Calculated properties

GB self-diffusion in hcp Ru (along the (11-23)[1-100] symmetric tilt GB) / PBEsol (remark: the same calculation in r2SCAN missed its lab check) / formation energy of the Ru vacancy: 1.79 eV / formation energy of the Ru self-interstitial: 1.83 eV
Ru self-diffusion along the coincidence interface of Ru(0001) with TiN(001), matched at 16:11 surface cells, rotated by 4.3°, TiN strained by 3.1% and -0.2% / PBEsol (remark: the same calculation in r2SCAN missed its lab check; an idealized interface) / formation energy of the Ru vacancy: 0.53 eV / formation energy of the Ru self-interstitial: 4.17 eV
Ru self-diffusion along the coincidence interface of Ru(0001) with Si-terminated 3C-SiC(111), matched at 4:3 surface cells, rotated by 30°, SiC strained by 1.4% and 1.4% / r2SCAN (remark: this method missed its lab check; an idealized interface) / formation energy of the Ru vacancy: 1.96 eV / formation energy of the Ru self-interstitial: 3.30 eV